Formula & Space group & Functional & Polycrystalline longitudinal elastic wave velocity vl [km/s] & Polycrystalline shear wave velocity [km/s] & θD from elastic constants [K] & observed \\
\hline
cubic La3AlGe & Pm-3m & PET-OMat-S (machine-learned potential) & 3.828 & 2.301 & 226.3 & - \\
galena (lead(II) sulfide) & - & PET-OMAD-S (machine-learned potential) & 3.351 & 1.805 & 203.2 & longitudinal speed of sound = 3450 m/s (300 K, ultrasonic pulse-echo), transverse speed of sound = 1900 m/s, or 1.9 km/s (300 K, ultrasonic pulse-echo), Debye temperature = 225 K (cubic NaCl, calorimetric, three-dimensional Debye fit, 50 K to room temperature) \\
cubic RbSnBr3 (rubidium tin bromide) & Pm-3m & PET-OMat-S (machine-learned potential) & 2.890 & 1.503 & 145.7 & - \\
cubic Cs2RbInF6 & Fm-3m & MACE-MPA-0 (machine-learned potential) & 3.291 & 1.761 & 207.8 & - \\